Crystal & Space group & Case & Method & Remark & Result & expt. \\
\hline
RuCo3CuAl3 & P4mm & neutral Ru-on-Al antisite (next to 8 Al, 4 Co, 1 Cu and 1 Ru), 32-atom cell & DFT-HSE06 & - & density of electronic states g(E) within roughly 0.4 eV on either side of the Fermi level 0.259 states/eV per atom; spin polarization near the Fermi level -6.17 %; total spin moment per cell 20.96 Bohr magnetons; maximum atom-resolved spin moment 2.189 Bohr magnetons & - \\
tetragonal Au2 Ba1 P2 Sr1 & I-4m2, no. 119 & - & DFT-HSE06 & - & calculated bandgap energy 0.00 eV & - \\
monoclinic Ag3 Al5 & P2/m, no. 10 & neutral Al interstitial, supercell size: 32 atoms, chemical potential limit: Ag-rich & MS-PBEl & doubtful: it includes the strain energy of another functional's geometry & E_f 2.78 eV & - \\
rhombohedral Ba2 Bi1 Nb1 O6 & R3, no. 146 & neutral Nb interstitial, 30-atom supercell, elemental reference states & optB88-vdW & doubtful: it includes the strain energy of another functional's geometry & E_f 1.02 eV & - \\
monoclinic Hg1 S1 Se2 Zn2 & Cm, no. 8 & neutral S vacancy, 36-atom supercell, elemental reference states & DFT-r2SCAN & - & E_f 2.32 eV & - \\
Al2O3 & Pm & neutral Al vacancy (site 5 of 6), 30-atom cell & DD-r²SCANH & - & calculated energy gap between occupied and unoccupied states 4.104 eV; total spin moment per cell 3 Bohr magnetons; maximum atom-resolved spin moment 0.810 Bohr magnetons & - \\
SrAu2Sn2 & P21/m & (010) surface, 9.2 Å film & DFT-r2SCAN & - & E_vac − E_F 3.92 eV & - \\
hexagonal In2 Se1 (0001) & P6_3/mmc, no. 194 & 5.6 Å thick layer & r²SCAN+SOC & - & E_vac − E_VBM 4.86 eV & - \\
PtPd3Bi8 & R-3 & (0001) surface, 7.8 Å film & HISS & - & E_vac − E_F 4.27 eV & - \\
δ3-MoN & - & - & WC & - & density of electronic states g(E) within roughly 0.4 eV on either side of the Fermi level 0.392 states/eV per atom & - \\
Al2 Ru3 W1 & - & (110)-oriented slab, slab thickness ca. 8 Å, Miller indices {110} referred to the underlying cubic lattice & DFT-r2SCAN & - & density of electronic states g(E) within roughly 0.2 eV on either side of the Fermi level 0.562 states/eV per atom & - \\
stannite Cu2ZnGeS4 & - & Pt substituting for Ge, 1 of 4 replaced & DFT-r2SCAN & - & lattice parameter along the a axis 5.324 Å; unit-cell edge length c 10.46 Å; average of the 4 shortest interatomic distances from the doping site 2.309 Å; volumetric strain based on volume per atom 0.084 % & - \\
tetragonal Al1 Au2 Pd2 & I4/mmm, no. 139 & Zn substituting for Al, 1 of 5 replaced & r²SCAN+D3(BJ) & - & substitution energy E_sub 0.82 eV & - \\
Zr2AuAg & P4/mmm & - & DFT-r2SCAN & - & density of electronic states g(E) within roughly 0.2 eV on either side of the Fermi level 1.089 states/eV per atom; average v_F 4.539 10⁵ m/s & - \\
trigonal Cd4 S5 Se1 Zn2 & P3m1, no. 156 & - & DFT-HSE06 & - & calculated largest eigenvalue gap in the neighborhood of the Fermi level 1.683 eV; calculated energy gap between occupied and unoccupied states 1.683 eV & - \\
Hf5Fe2Au & I4/mcm & - & DFT-r2SCAN & - & lattice parameter along the a axis 7.195 Å; unit-cell edge length c 11.31 Å & - \\
Ag4TeO5 & I4/m & (001) surface, 3.9 Å film & PET-OMAD-S (machine-learned potential) & - & surface energy 0.58 J/m² & - \\
hexagonal Ni2 Sr1 Zn3 & P6/mmm, no. 191 & Mn substituting for Ni, 1 of 12 replaced & DFT-PBEsol & - & density of electronic states g(E) within roughly 0.4 eV on either side of the Fermi level 0.528 states/eV per atom; spin polarization near the Fermi level -6.66 %; total spin moment per cell 2.725 Bohr magnetons; maximum atom-resolved spin moment 3.170 Bohr magnetons & - \\
monoclinic Al5 Co2 Ni2 Ru1 & Cm, no. 8 & - & HISS & - & density of electronic states g(E) within roughly 0.2 eV on either side of the Fermi level 0.161 states/eV per atom; spin polarization near the Fermi level 5.86 %; maximum atom-resolved spin moment 1.595 Bohr magnetons & - \\
trigonal C3 Si2 W1 & P3m1, no. 156 & neutral C vacancy (next to 3 Si and 1 W), periodic cell with 24 atoms & TM & - & density of electronic states g(E) within roughly 0.4 eV on either side of the Fermi level 0.380 states/eV per atom & - \\
tetragonal Al1 Ni1 Sc2 & P4/mmm, no. 123 & - & DFT (LDA) & - & density of electronic states g(E) within roughly 0.2 eV on either side of the Fermi level 0.625 states/eV per atom; average v_F 3.483 10⁵ m/s & - \\
tetragonal Au1 Ti2 (001) & I4/mmm, no. 139 & 22.3 Å thick layer & r²SCAN+rVV10 & - & density of electronic states g(E) within roughly 0.2 eV on either side of the Fermi level 0.973 states/eV per atom & - \\
tetragonal K1 P2 Rh2 (101) & I4/mmm, no. 139 & 7.4 Å thick layer & PET-OMAD-S (machine-learned potential) & - & surface energy 1.04 J/m² & - \\
rhombohedral Ir1 Pt1 Rh2 (11-20) & R-3m, no. 166 & 8.1 Å thick layer & MS0 & - & density of electronic states g(E) within roughly 0.2 eV on either side of the Fermi level 1.411 states/eV per atom & - \\
monoclinic Ir3 Nb2 Ru1 & P2/m, no. 10 & - & PBEsol+DMFT & - & largest lasting magnetic moment of any d shell in the paramagnetic regime 0.041 Bohr magnetons; maximum instantaneous local moment of a d shell 1.698 Bohr magnetons; quasiparticle mass renormalization 1.067 & - \\
Cd3Zn2S3Te2 & Cm & Hg substituting for Cd (site 2 of 3), 1 in 9 & HISS & - & calculated largest eigenvalue gap in the neighborhood of the Fermi level 1.746 eV; calculated energy gap between occupied and unoccupied states 1.746 eV & - \\
triclinic Al1 Ga6 Sb7 & P1, no. 1 & Si substituting for Ga (site 5 of 6), 1 of 12 replaced & DFT-r2SCAN & doubtful: it includes the strain energy of another functional's geometry & substitution energy E_sub 1.43 eV & - \\
monoclinic Cu2 I3 (010) & Cc, no. 9 & 18.4 Å thick layer & BEEF-vdW & - & E_vac − E_F 5.99 eV & - \\
HfZr2Rh2NiAl3 & Amm2 & - & DFT-PBEsol & - & bulk modulus 159 GPa & - \\
Ni4AgPdSn8 & C2/m & - & DFT (LDA) & - & density of electronic states g(E) within roughly 0.4 eV on either side of the Fermi level 0.376 states/eV per atom & - \\
orthorhombic Hf1 Nb6 Ta1 & Amm2, no. 38 & Mn substituting for Ta, dopant: Mn, 16.7% & DFT-HSE06 & - & density of electronic states g(E) within roughly 0.4 eV on either side of the Fermi level 1.000 states/eV per atom & - \\
monoclinic S4 Si1 Sn2 & Cm, no. 8 & - & DFT-HSE06 & - & calculated density 3.029 g/cc; average nearest-neighbor distance 2.249 Å; lattice parameter along the a axis 10.27 Å; lattice parameter b 7.911 Å; unit-cell edge length c 5.900 Å; ∠(a, c) of the conventional cell 115.7 degrees & S4 Si1 Sn2 (monoclinic, P21/c): density 3.869 g/cm³ (X-ray density) \\